First-principles data

A freestanding (112̄0) thin film (t = 0.42 nm) of Al₃Pd₂ (P3̄m1, trigonal) (number of atomic layers: 2, T: 300 K, transport axis: [11̄00]) was studied in PBEsol on rescaled r2SCAN geometries (remark: not checked against measurements), where its width-normalised ballistic conductance for a chemical potential shift of -0.2 eV equals 5.40 G₀/nm, its width-normalised ballistic conductance for a chemical potential shift of -0.1 eV equals 5.89 G₀/nm, its width-normalised ballistic conductance for a chemical potential shift of +0.1 eV equals 4.86 G₀/nm and its width-normalised ballistic conductance for a chemical potential shift of +0.2 eV equals 4.14 G₀/nm.
A surface Ir atom (bonded to 9 Ir, and to Co of the adsorbate; level with the adsorbate-free surface's top heavy atom; one of 2 alike) beside intact adsorbed CoCp2 on bare Ir(111) surface (areal coverage of 0.98 per square nanometer) was studied in PBEsol ΔSCF on r2SCAN+rVV10 geometries (remark: its lab check passed, but had no case like this; partly dissociated, with a bond stretched by over 18%; may be in another magnetic state), where its Ir 4f7/2 binding energy (referenced to the Fermi level, calibrated to one measured line) equals 60.37 eV and its Ir 4f7/2 binding energy shift relative to the substrate peak equals -0.44 eV.
An In atom (bonded to 5 O and 1 H; to 6 O without the defect; 1.96 Å from the defect) at an O vacancy holding one H (charge -1; as H on metal; the missing O was bonded to 3 In; nearest metals In at 1.9 Å, In at 2.0 Å, In at 3.4 Å, In at 3.5 Å and Zn at 3.5 Å) in amorphous In-Zn-O with In:Zn = 5:1 was studied in HSE06 on r2SCAN geometries (remark: such values missed their lab check, which had only other elements; a learned potential made the glass; it may ionize in a larger cell; metals trap two of the electrons, and in HSE06 such forms are almost never as stable as charge +1), where its indium-115 quadrupolar coupling C_Q equals -116 MHz.
Within DFT-r2SCAN, Ca diffusing by the vacancy mechanism in titanium(III) nitride (Fm3̄m, cubic) (substitutional on the Ti site, paired with V_Ti) (remark: not checked against measurements; activation energies built on it missed their lab check) is found to have an activation energy for migration in three dimensions of 3.70 eV and a peak energy of the highest impurity–vacancy exchange step, measured from the most strongly bound impurity–vacancy pair of 3.19 eV.
Within r2SCAN+rVV10, GaN(0001) with 3 F per 4 outermost Ga atoms, after adsorbing 3.8 HF per nm² (surface unit cell of 1.05 nm²) (remark: a rebuilt layer, which a real surface needn't reach; the polar slab has an unscreened field) is found to have a mean QTAIM (Bader) atomic charge of added H bonded to 1 N of 0.48 e and an average H–N bond length of added H bonded to 1 N of 1.022 angstrom.
Within TASK, tin on the gallium site near the interface of a-Al₂O₃ on a-InGa₃Zn₂O₈ (within a-InGa₃Zn₂O₈, 0.7 Å beyond interface 1, first shell of 4 O) (remark: one site in one model; shallow levels aren't counted; includes a wider rearrangement of the stack) is found to have a stable charge state at the VBM of amorphous InGa₃Zn₂O₈ of 1 e and a stable charge state at the CBM of amorphous InGa₃Zn₂O₈ of -1 e.
Ca_i at the Lomer dislocation in elemental silicon (Fd3̄m, cubic) (Burgers vector 1/2⟨110⟩, line along ⟨110⟩, glide plane (001), core structure: 5/7 ring, one defect per 15.4 Å of line) was studied in HSE06 on r2SCAN geometries (remark: the same calculation in r2SCAN missed its lab check; the crystal between the cell's cores is strongly sheared), where its dislocation binding energy for a Fermi level 0.23 eV above the valence band maximum, positive if attractive equals 2.45 eV and its dislocation binding energy for a Fermi level 0.93 eV above the valence band maximum, positive if attractive equals 2.70 eV.
Within r2SCAN ΔSCF on r2SCAN+rVV10 geometries, an F atom (bonded to C, and to Hf of the surface) of intact adsorbed CHF3 on clean monoclinic HfO₂(1̄11) slab (areal coverage of 0.76 per square nanometer) (remark: its lab check passed, but had no case like this) is found to have a BE(F 1s) relative to E_vac of the surface prior to adsorption (single-line experimental calibration) of 693.83 eV.
An O atom (neighbours Zn at 1.89 Å (which has 4 O), In at 2.06 Å (4 O), In at 2.30 Å (6 O), Zn at 2.43 Å (5 O)) in amorphous In-Zn oxide (In:Zn = 1:3) (defect-free, quenched sample 7) was studied in LAK ΔSCF on r2SCAN geometries (remark: not checked against measurements; a learned potential made the glass), where its ΔBE(O 1s) relative to the O mean in the defect-free film equals -0.09 eV.
bismuth-doped Si₃Ge (P-4m2) containing 3.8×10²⁰ cm⁻³ of substitutional Bi_Ge (3.12% of that sublattice) (ordered alloy phase, periodic dopants in the neutral charge state, undoped r2SCAN lattice vectors, spin-orbit effects omitted) was studied in TASK on r2SCAN geometries (remark: the same calculation in HSE06 missed its lab check; the sampled k-points may miss some valleys), where its electron conductivity effective mass equals 0.415 mₑ and its bare plasma frequency ωp equals 1.12 eV.
Within ωB97X-D3(BJ), the reactant complex (RC) of the protolysis Ga(C₂H₅)F₂(g) + HF(g) → GaF₃(g) + C₂H₆(g) (2S+1 = 1) is found to have a H–C distance (bond formed in the reaction) of 3.57 angstrom and a Mayer bond order for the hydrogen–carbon bond established in the course of the reaction of 0.00.
Si on La's site next to a vacancy of O in hexagonal La2O3 (P-3m1) (charge +3, at a 4-fold site of O, 6-fold site of O and a 4-fold site of O, C1 symmetry) was studied in HSE06 at r2SCAN's lattice, where its mean separation of the defect's silicon atom from 4 neighbouring oxygen atoms equals 1.663 angstrom.
An interstitial Mo atom (Moᵢ) in zinc-blende boron monophosphide (uncharged defects, concentration 1×10^20 cm^-3) was studied in r2SCAN + T-matrix and Boltzmann transport (remark: this method missed its lab check; may not be converged in the phonon mesh; rough, as an atom is too loosely held to be harmonic), where its relative lowering of the 300 K lattice thermal conductivity equals 85 % and its extra thermal resistivity at T = 300 K equals 12 m K/kW.
Within harmonic transition-state theory on RPBE//rev-vdW-DF2, SiH₃CH₃* → CH₃* + SiH₃* on tetragonal WSi₂(112) (Si-terminated) with 16.9 F/nm² preadsorbed (1.24 nm² surface supercell) (remark: the surface itself rearranges; the layer rearranges into a lower form than its reference; the layer has a lower arrangement that the search missed; the barrier may be too high, as the path starts above the reactants' lowest state; counts from the reactant's rearranged layer; the top may be too high, as its layer is in a higher form than the reactant's; may include a further rebuilding of the surface; only an estimate, as no saddle converged; the reactant is unbound in this method, so this means little) is found to have a log10 of the forward rate coefficient in s⁻¹ at 200 °C of -61.5, a log10 of the forward rate coefficient in s⁻¹ at 300 °C of -48.9 and a log10 of the forward rate coefficient in s⁻¹ at 400 °C of -40.1.
gaseous MoO2ClBr (name: bromochlorodioxomolybdenum) was studied in G0W0@ωB97X-D3(BJ)//ωB97X-D3(BJ) (remark: not checked against measurements), where its BE of occupied level 1 (levels counted from the highest, degeneracies grouped) equals 11.6 eV, its BE of occupied level 2 (levels counted from the highest, degeneracies grouped) equals 12.3 eV, its BE of occupied level 3 (levels counted from the highest, degeneracies grouped) equals 12.6 eV, its BE of occupied level 4 (levels counted from the highest, degeneracies grouped) equals 12.6 eV, its BE of occupied level 5 (levels counted from the highest, degeneracies grouped) equals 12.8 eV and its BE of occupied level 6 (levels counted from the highest, degeneracies grouped) equals 13.7 eV.
the dissociation of adsorbed SiH₄ into adsorbed SiH₃ and H on the I-covered, Si-terminated NbSi₂(101̄2) surface (5.2 I nm⁻²) (1.53 nm² surface supercell) was studied in harmonic transition-state theory on r2SCAN+rVV10//rev-vdW-DF2 (remark: the same calculation in rev-vdW-DF2 missed its lab check on clean surfaces' barriers; the layer rearranges into a higher form than its reference, and a lower one may exist; an adsorbed state may be short-lived; the surface itself rearranges), where its log10 of the reverse rate coefficient in s⁻¹ per surface site at 300 °C, for unit coverages of the reacting species equals 6.3.
the gas-phase protolysis Cu(dmap)2 + (CH3)2NNH2 → Cu(CH3N(CH3)NH)(dmap) + Hdmap (Hdmap: 1-dimethylamino-2-propanol, dmap: 1-dimethylamino-2-propoxide) was studied in transition-state theory with Eckart tunneling on r2SCAN-D4//ωB97X-D3(BJ) (remark: the same calculation in ωB97M-V missed its lab check on rates), where its log₁₀ of the second-order rate constant (cm³ molecule⁻¹ s⁻¹) in the infinite-pressure limit at 100 °C equals -18.8, its log₁₀ of the second-order rate constant (cm³ molecule⁻¹ s⁻¹) in the infinite-pressure limit at 200 °C equals -18.0, its log₁₀ of the second-order rate constant (cm³ molecule⁻¹ s⁻¹) in the infinite-pressure limit at 300 °C equals -17.7 and its log₁₀ of the second-order rate constant (cm³ molecule⁻¹ s⁻¹) in the infinite-pressure limit at 400 °C equals -17.4.
The Cl–Ti complex (Cl_{C}–Ti_{Si}) in 4H-carborundum (4H polytype, charge +1, spin 1, on the quasi-cubic site of C and the quasi-cubic site of Si, about Cs symmetry, nucleus: Si with 4 C at 1.88 to 1.90 Å, 5.68 Å from the atom with the most spin) was studied in DFT-HSE06 (remark: the ground state is unsure; the isotropic part lacks core polarization), where its ²⁹Si HFC Axx (principal value of smallest magnitude) equals -40.7 MHz, its middle principal silicon-29 HFC value by magnitude equals -40.8 MHz and its largest-magnitude principal component of A(²⁹Si) equals -43.9 MHz.
Rh diffusing by the vacancy mechanism in dititanium nitride (P4₂/mnm, tetragonal) (substitutional on the Ti site, paired with V_Ti) was studied in optB86b-vdW on r2SCAN geometries (remark: not checked against measurements; activation energies built on it missed their lab check), where its activation energy for migration in three dimensions equals 2.21 eV and its peak energy of the highest impurity–vacancy exchange step, measured from the most strongly bound impurity–vacancy pair equals 2.03 eV.
a short-circuited Pt(111)/wurtzite AlN(0001)/Pt(111) capacitor (8 cation planes thick, fcc Pt strained to fit the film, abrupt single-domain model, with 2/3 N added for each outermost cation at its top interface, polarized away from the top interface) was studied in TASK on r2SCAN+rVV10 geometries (remark: not checked against measurements; an electrode reconstructed; an electrode reconstructed in the reference capacitor), where its top-interface n-type SBH change from its stoichiometric value equals 0.28 eV.
Within optB88-vdW//rev-vdW-DF2, the reaction CoCp2* → Co(Cp)* + (Cp)* on Co/Si-terminated CoSi(100) precovered with 6.4 Cl per nm² (1.56 nm² surface supercell) (remark: the same calculation in rev-vdW-DF2 missed its lab check on clean surfaces' barriers; any barrier to entering the layer is left out; DFT didn't follow the whole path) is found to have a transition-state energy referenced to the vapor-phase reactant of -0.03 eV.
A Ga atom (with a share of the trapped electrons; neighbours O at 1.92, 1.93 and 1.94 Å; nearest metal Zn at 2.49 Å; 1.62 Å from the defect) at an O vacancy holding one H (charge -1; as H on metal; the missing O was bonded to 1 Ga and 2 Zn; nearest metals Ga at 1.6 Å, Zn at 1.7 Å, Zn at 2.3 Å, Zn at 3.1 Å and Zn at 3.2 Å) in amorphous In-Ga-Zn-O (In:Ga:Zn = 1:1:4) was studied in DFT-r2SCAN (remark: a learned potential made the glass; metals trap two of the electrons, and in HSE06 such forms are almost never as stable as charge +1), where its change in s-orbital occupation in the atomic sphere relative to the same atom in the defect-free structure equals 0.13.
Within LDA on r2SCAN+rVV10 geometries, an unsupported (100)-oriented slab of 6 cation layers from the P42/mnm body-centred tetragonal polymorph of ZnO (indexed with a = 5.5 Å, b = 5.5 Å, c = 3.3 Å, (2×1) slab, each surface with 4 adsorbed H₂O per 36 Å²) (remark: the same calculation in r2SCAN+rVV10 missed its lab check) is found to have a specific surface energy (mean of both faces, relative to the crystal and free H2O at 0 K) of -1.53 J m⁻² and an adsorption energy per H₂O relative to the bare film (negative if favorable) of -1.288 eV.
Within rev-vdW-DF2, AlH₂(CH₂CHCH₂) surface species on a NiAl(100) slab with aluminum termination (remark: some starts fell apart, so it may be short-lived) is found to have a nearest-neighbor distance from adsorbate Al to surface Al of 2.62 angstrom, a minimum bond length from adsorbed-species carbon to surface aluminum of 2.04 angstrom, a minimum bond length from adsorbed-species hydrogen to surface aluminum of 1.70 angstrom, a largest Al-C bond length inside the adsorbate of 2.52 angstrom, a maximum C-C bond length within the adsorbate of 1.55 angstrom and a largest Al-H bond length inside the adsorbate of 1.83 angstrom.
Within DFT-PBEsol, polar orthorhombic (Pca21) HfO₂ with Ho on 6.25% of the cation sites and compensating vacancies on 1.56% of the O sites (stress-free, one Hf₃₀Ho₂O₆₃ SQS, monodomain, 1 = long axis, 3 = polarization direction with fluorite as the nonpolar reference) (remark: not checked against measurements) is found to have an e33 of -1.27 C/m², an e31 of -1.32 C/m², an e32 of -1.34 C/m², an e15 of -0.19 C/m² and an e24 of 0.65 C/m².
Within DFT-HSE06, the F–Ti complex (F_{O}–Ti_{Mg}) in magnesium monoxide (Fm3̄m, cubic) (charge +1, spin 1, about C4v symmetry, nucleus: O with 6 Mg at 2.09 to 2.11 Å, 4.69 Å from the atom with the most spin, mean of 4 alike) is found to have an isotropic ¹⁷O hyperfine constant A_iso of -0.26 MHz, a uniaxial hyperfine constant b of the oxygen-17 nucleus (A∥ = a + 2b) of -0.12 MHz, a CQ(¹⁷O) of 0.12 MHz and a N↑ − N↓ in the atom's Voronoi cell of 0.001 electrons.
Within LAK on r2SCAN geometries, a Zn atom (bonded to 4 O; 2.68 Å from the defect) at an O vacancy with one H 2.1 Å away (charge -1; as H on metal; the missing O was bonded to 2 In and 2 Zn; the metals nearest to the vacant site are In at 1.4 Å, Zn at 2.2 Å, Zn at 2.6 Å, Zn at 2.7 Å and In at 2.7 Å) in amorphous In-Ga-Zn oxide (In:Ga:Zn = 5:1:6) (remark: such values missed their lab check; a learned potential made the glass; the structure isn't a minimum in HSE06; it may ionize in a larger cell; metals trap two of the electrons, and in HSE06 such forms are almost never as stable as charge +1; the sign means little, as η is near 1) is found to have a C_Q (e²qQ/h) of ⁶⁷Zn of 13.0 MHz.
gaseous SbH2(OtBu)⁻ (doublet, anion of: (tert-butoxo)dihydridoantimony) was studied in ωB97X-D3(BJ), where its Hirshfeld charge on Sb equals -0.14 e, its lowest partial atomic charge (Hirshfeld) on a lone hydrogen attached to the central antimony equals -0.18 e, its highest Hirshfeld charge on a terminal H atom bonded to the central Sb equals -0.10 e, its Hirshfeld charge q(OtBu) equals -0.58 e, its Hirshfeld Nα − Nβ for the Sb atom equals 0.72 and its min. Hirshfeld spin pop. per terminal H on central Sb equals 0.01.
the Si-O bond-breaking step in wet etching of low-k SiCOH (modeled by the Si(CH₃)(OH)₂-OSiH₃ cluster) by H₃PO₄ in water (no further explicit waters, etchant at 1 mol/L, direct path with no adduct) was studied in ωB97M-V/SMD//B3LYP-D4 (remark: this method missed its lab check), where its ΔG‡ at 25 °C (maximum rise in G from the reactants or any prior minimum) equals 99.0 kJ mol⁻¹, its decadic logarithm of the Eyring–Polanyi rate per bond in s⁻¹ at 25 °C with etchant at 1 mol dm⁻³ equals -4.5 and its log10 of the bimolecular Eyring rate constant per bond (L mol⁻¹ s⁻¹, 25 °C, dilute limit) equals -4.5.
HNMe2 adsorbed on Ge(100)-(2×1), with one SH and one H on each dimer, and every SH on the same side of the row (coverage 0.78 × 10¹⁴ cm⁻², molecular state) was studied in rev-vdW-DF2//r2SCAN+rVV10 (remark: not checked against measurements; at best metastable, as a reacted form is lower in r2SCAN+rVV10), where its adsorbate binding energy Eb (more negative = stronger binding) equals -0.39 eV.
Within DFT-r2SCAN, an O atom (bonded to 1 In, 1 Ga and 2 Zn; 3.47 Å from the defect) at an O vacancy (charge +2; the missing O was bonded to 1 In, 2 Ga and 1 Zn; nearest metals Zn at 2.2 Å, Ga at 2.3 Å, Ga at 2.3 Å, In at 2.5 Å and Ga at 3.3 Å) in amorphous In-Ga-Zn-O (In:Ga:Zn = 2:3:1) (remark: such values missed their lab check; a learned potential made the glass; includes a lasting rearrangement of the glass) is found to have a C_Q (e²qQ/h) of ¹⁷O of -1.84 MHz and an electric field gradient asymmetry parameter of 0.29.
Within DFT-PBEsol, interstitial Ga in rhombohedral LaAlO3 (R-3c) (in the lowest form on its migration path) (remark: rough, as the host's stress is far from linear; a rival form or path lies close; not checked against measurements) is found to have a lowest eigenvalue of the elastic dipole tensor in charge state +1, with the Fermi level at the VBM (positive for lattice expansion) of 20.7 eV, a middle eigenvalue of the elastic dipole tensor, charge state +1, EF at the valence band maximum (positive for lattice expansion) of 23.8 eV and a largest elastic dipole eigenvalue at charge +1, Fermi energy at the valence-band maximum (positive if the lattice expands) of 38.5 eV.